Calculated properties

formula & space group & case & theory & remark & result \\
\hline
SnSi$_2$Ge$_3$ & Cm, #8 & biaxial ε$_∥$ = +1%, (001) plane & rVV10 & - & strain energy per atom 1.847 meV per atom; mean in-plane stress σ$_∥$ (positive = tensile) 1.180 GPa \\
SrNiRuGe$_2$ & I$\bar{4}$m2, #119 & +3% biaxial strain in (001), no Poisson relaxation & MACE-MPA-0 (machine-learned potential) & - & strain energy per atom 16.49 meV per atom; mean in-plane stress σ$_∥$ (positive = tensile) 4.410 GPa \\
quicklime (CaO) & - & uniaxially strained by +1.5% along [110] & LDA & - & strain energy per atom 1.794 meV per atom; σ (uniaxial, tension positive) 3.066 GPa \\
pyrite-type lead(IV) oxide & Pa$\bar{3}$, #205 & strained +4.5% in shear between [110] and [001] & PBEsol & - & strain energy per atom 5.541 meV per atom; shear component of the stress tensor 3.043 GPa \\
L12 Fe$_3$Ga & - & +2% biaxial strain in (001), no Poisson relaxation & PET-OMat-S (machine-learned potential) & - & strain energy per atom 7.764 meV per atom; mean in-plane stress σ$_∥$ (positive = tensile) 5.065 GPa \\
Co$_2$AlGe$_2$ & P$\bar{3}$m1, #164 & biaxial ε$_∥$ = +2%, (0001) plane & PET-OMat-S (machine-learned potential) & - & strain energy per atom 7.812 meV per atom; mean in-plane stress σ$_∥$ (positive = tensile) 4.357 GPa \\
MgScCu2 & Fm-3m & +2% biaxial strain in the (111) plane & SevenNet-l3i5 (machine-learned potential) & - & strain energy per atom 5.543 meV per atom; mean in-plane stress σ$_∥$ (positive = tensile) 2.749 GPa \\
HZO (HfZrO$_4$) & I$\bar{4}$m2, #119 & biaxial ε$_∥$ = +1.5%, (001) plane & PET-MAD-S 1.6 (machine-learned potential) & - & strain energy per atom 5.348 meV per atom; mean in-plane stress σ$_∥$ (positive = tensile) 4.024 GPa \\
corundum-type indium(III) oxide & - & biaxial ε$_∥$ = +1.5%, (11$\bar{2}$0) plane & r2SCAN+D3(BJ)+SOC & - & strain energy per atom 4.390 meV per atom; mean in-plane stress σ$_∥$ (positive = tensile) 3.638 GPa \\
TlInZnSiTe4 & I222 & +1.5% uniaxial strain along [100] & PBEsol & - & strain energy per atom 1.101 meV per atom; σ (uniaxial, tension positive) 0.826 GPa \\
LaCuAl2Ga & I4mm & +3% biaxial strain in the (001) plane, other dimensions held & MACE-MPA-0 (machine-learned potential) & - & strain energy per atom 17.11 meV per atom; mean in-plane stress σ$_∥$ (positive = tensile) 4.349 GPa \\
Ag$_2$CdZrS$_4$ & I$\bar{4}$2m, #121 & biaxial ε$_∥$ = -0.5%, (100) plane & PBEsol & - & strain energy per atom 0.114 meV per atom; mean in-plane stress σ$_∥$ (positive = tensile) -0.153 GPa \\
CdZn$_3$Se$_4$ & P$\bar{4}$m2, #115 & biaxial ε$_∥$ = -0.75%, (110) plane & MS-PBEl & - & strain energy per atom 1.573 meV per atom; mean in-plane stress σ$_∥$ (positive = tensile) -0.528 GPa \\
K2NiF4-type barium orthostannate & - & biaxial ε$_∥$ = +1.6%, (001) plane & optB88-vdW & - & strain energy per atom 4.637 meV per atom; mean in-plane stress σ$_∥$ (positive = tensile) 2.606 GPa \\
LiLa2AuO2Se2 & P-4m2 & +2.4% biaxial strain in the (001) plane & r2SCAN+D3(BJ)-ATM & - & strain energy per atom 8.892 meV per atom; mean in-plane stress σ$_∥$ (positive = tensile) 3.003 GPa \\
Pb$_3$Sn$_3$S$_4$Se$_2$ & P3m1, #156 & uniaxially strained by -1% along [0001] & r2SCAN & - & strain energy per atom 0.304 meV per atom; σ (uniaxial, tension positive) -0.186 GPa \\
Sc$_4$AsSb$_2$Bi & P2/m, #10 & biaxial ε$_∥$ = -3.6%, (001) plane & PET-OMAD-S (machine-learned potential) & - & strain energy per atom 18.81 meV per atom; mean in-plane stress σ$_∥$ (positive = tensile) -3.630 GPa \\
rutile GeO2 & P42/mnm & +3% shear strain between [001] and [110] & rigid-ion Morse (force field) & - & strain energy per atom 4.470 meV per atom; shear component of the stress tensor 5.084 GPa \\
1T-platinum(IV) sulfide & - & strained +1.12% in shear between [1$\bar{1}$00] and [0001] & LDA & doubtful: it relaxed to a cell whose proportions differ from the given one's by over 8% & strain energy per atom 0.345 meV per atom; shear component of the stress tensor 0.600 GPa \\
monoclinic Cu2SiS3 & Cc & -1.5% biaxial strain in the (001) plane & r2SCAN & - & strain energy per atom 4.480 meV per atom; mean in-plane stress σ$_∥$ (positive = tensile) -2.790 GPa \\
aluminum monotelluride (AlTe) & R$\bar{3}$m, #166 & +1.5% biaxial strain in (0001), no Poisson relaxation & PET-OMat-S+D3(BJ) (machine-learned potential) & - & strain energy per atom 3.736 meV per atom; mean in-plane stress σ$_∥$ (positive = tensile) 1.265 GPa \\
In$_2$Ga$_2$STe$_3$ & P3m1, #156 & biaxial ε$_∥$ = -1.5%, (0001) plane & r2SCAN+D3(BJ) & - & strain energy per atom 3.899 meV per atom; mean in-plane stress σ$_∥$ (positive = tensile) -1.392 GPa \\
Al$_2$PSb & R3m, #160 & biaxial ε$_∥$ = +2.4%, (0001) plane & PBEsol & - & strain energy per atom 11.72 meV per atom; mean in-plane stress σ$_∥$ (positive = tensile) 3.092 GPa \\
Na$_2$BeGeSe$_3$S & P1, #1 & biaxial ε$_∥$ = -1.5%, (001) plane & PBEsol & - & strain energy per atom 2.385 meV per atom; mean in-plane stress σ$_∥$ (positive = tensile) -1.123 GPa \\
AlSiP & P3m1, #156 & uniaxially strained by -1.5% along [0001] & LDA & - & strain energy per atom 2.314 meV per atom; σ (uniaxial, tension positive) -2.469 GPa \\
GaAl$_2$PAs$_2$ & I$\bar{4}$m2, #119 & +3.6% biaxial strain in (001), no Poisson relaxation & PBEsol & - & strain energy per atom 27.76 meV per atom; mean in-plane stress σ$_∥$ (positive = tensile) 5.323 GPa \\
Mg3ZnSe4 & Amm2 & -2% biaxial strain in the (010) plane & PBEsol & - & strain energy per atom 4.873 meV per atom; mean in-plane stress σ$_∥$ (positive = tensile) -1.494 GPa \\
Cd4S2SeTe & R3m & -0.75% uniaxial strain along [1-100] & Stillinger-Weber (force field) & - & strain energy per atom 0.376 meV per atom; σ (uniaxial, tension positive) -0.585 GPa \\
3R-tungsten disulphide & - & uniaxially strained by -2.4% along [1$\bar{1}$00] & r2SCAN+D3(BJ) & - & strain energy per atom 8.158 meV per atom; σ (uniaxial, tension positive) -6.137 GPa \\
CuCdAlS$_3$ & Cm, #8 & biaxial ε$_∥$ = -1%, (001) plane & PBEsol & - & strain energy per atom 1.237 meV per atom; mean in-plane stress σ$_∥$ (positive = tensile) -0.993 GPa \\
Sc$_2$O$_2$Se & P$\bar{3}$m1, #164 & uniaxially strained by -2% along [0001] & r2SCAN & - & strain energy per atom 3.641 meV per atom; σ (uniaxial, tension positive) -3.942 GPa \\
GeGa$_2$O$_4$ & Ama2, #40 & biaxial ε$_∥$ = -2%, (010) plane & r2SCAN & - & strain energy per atom 5.434 meV per atom; mean in-plane stress σ$_∥$ (positive = tensile) -2.975 GPa \\